At the DD-PBE0 on HSE06 geometries level, silicon at the aluminum position paired with hafnium at the aluminum position in theta-Al₂O₃ (charge -1, spin 1/2, on the Al site with 4 O at a mean 1.77 Å and the Al site with 6 O at a mean 1.93 Å, about Cs symmetry, nucleus: Hf with 6 O at 2.03 to 2.35 Å, part of the defect and with the most spin) shows a spin density integrated over the atom's Voronoi cell of 0.308 electrons. According to PBEsol on HSE06 geometries, scandium at the hafnium position paired with fluorine at the oxygen position in ferroelectric orthorhombic HfO₂ (charge -1, spin 1/2, on the O site with 3 Hf at a mean 2.10 Å, about C1 symmetry, nucleus: F with 1 Sc at 2.14 Å and 2 Hf at 2.18 to 2.32 Å, part of the defect, 2.32 Å from the atom with the most spin) (remark: this charge is never the stable one; the electron may be partly the host's own) has a spin density integrated over the atom's Voronoi cell of 0.068 electrons. According to DD-PBE0 on HSE06 geometries, Mg on Ge's site in diamond-cubic Ge (Fd-3m) (at the measured lattice, charge -1, spin 1/2, about Cs symmetry, nucleus: Ge with 4 Ge at 2.44 to 2.46 Å, 6.32 Å from the atom with the most spin, mean of 2 alike) (remark: not fully relaxed; probably depends on the cell's size; sensitive to the k-mesh) has a spin density integrated over the atom's Voronoi cell of 0.020 electrons. According to HSE06, Au on Si's site next to interstitial Cr in diamond cubic Si (Fd-3m) (charge -1, spin 2, about Cs symmetry, nucleus: Au with 4 Si at 2.32 to 2.48 Å and 1 Cr at 2.59 Å, part of the defect, 2.59 Å from the atom with the most spin) (remark: sensitive to the k-mesh) has a spin density integrated over the atom's Voronoi cell of -0.101 electrons, a site-projected net spin of s character (PAW sphere) of 0.003 electrons, a p contribution to the site's PAW-sphere spin magnetisation of -0.058 electrons and a d-orbital spin population in the atom's PAW sphere of -0.015 electrons. At the r²SCAN on HSE06 geometries level, rhodium at the silicon position in 4H-SiC (4H polytype, charge -1, spin 1, on the hexagonal site of Si, about Cs symmetry, nucleus: C with 3 Si at 1.83 Å and 1 Rh at 2.08 Å, 2.08 Å from the atom with the most spin) (remark: the ground state is unsure) shows a spin density integrated over the atom's Voronoi cell of 0.182 electrons. According to PBEsol on HSE06 geometries, an interstitial lithium atom paired with iron at the gallium position in wurtzite GaN (P6₃mc) (charge 0, spin 2, about Cs symmetry, nucleus: Fe with 4 N at 1.97 to 2.15 Å and 1 Li at 2.33 Å, part of the defect and with the most spin) has a spin density integrated over the atom's Voronoi cell of 3.388 electrons. According to HSE06, tin at the gallium position paired with lithium at the gallium position in monoclinic Ga₂O₃ (charge 0, spin 1/2, on the Ga site with 6 O at a mean 2.00 Å and the Ga site with 6 O at a mean 2.00 Å, about C1 symmetry, nucleus: Sn with 6 O at 1.96 to 2.14 Å, part of the defect, 4.79 Å from the atom with the most spin) has a spin density integrated over the atom's Voronoi cell of 0.000 electrons. At the PBEsol on HSE06 geometries level, platinum at the aluminum position in wurtzite AlN (charge 0, spin 3/2, about C3v symmetry, nucleus: Pt with 4 N at 2.09 to 2.10 Å, part of the defect and with the most spin) shows a spin density integrated over the atom's Voronoi cell of 1.368 electrons. At the r²SCAN on HSE06 geometries level, nitrogen at the oxygen position paired with germanium at the lanthanum position in hexagonal La₂O₃ (P-3m1) (charge +1, spin 1/2, on the O site with 4 La at a mean 2.39 Å, about C1 symmetry, nucleus: La with 7 O at 2.40 to 2.75 Å, 4.98 Å from the atom with the most spin) (remark: this charge is never the stable one) shows a spin density integrated over the atom's Voronoi cell of 0.006 electrons. According to HSE06, tantalum at the hafnium position paired with strontium at the hafnium position in ordered Hf₀.₅Zr₀.₅O₂ (Pc) (polar orthorhombic phase, Hf and Zr in alternate (001) planes, charge -2, spin 1/2, about C1 symmetry, nucleus: Ta with 7 O at 2.02 to 2.33 Å, part of the defect and with the most spin) has a spin density integrated over the atom's Voronoi cell of 0.689 electrons, a site-projected net spin of s character (PAW sphere) of 0.083 electrons, a p contribution to the site's PAW-sphere spin magnetisation of 0.001 electrons, a d-orbital spin population in the atom's PAW sphere of 0.684 electrons and a f-orbital spin population in the atom's PAW sphere of 0.001 electrons. According to PBEsol on HSE06 geometries, substitutional manganese in C (Fd-3m) (charge +1, spin 1, about C3v symmetry, nucleus: Mn with 12 C at 1.77 to 2.56 Å, part of the defect and with the most spin) has a spin density integrated over the atom's Voronoi cell of 1.943 electrons. At the DD-PBE0 on HSE06 geometries level, Cd on Ga's site next to Cd on Ga's site in zinc-blende GaP (F-43m) (charge -1, spin 1/2, about C2v symmetry, nucleus: Cd with 4 P at 2.48 to 2.52 Å, part of the defect, 2.52 Å from the atom with the most spin, mean of 2 alike) shows a spin density integrated over the atom's Voronoi cell of 0.037 electrons.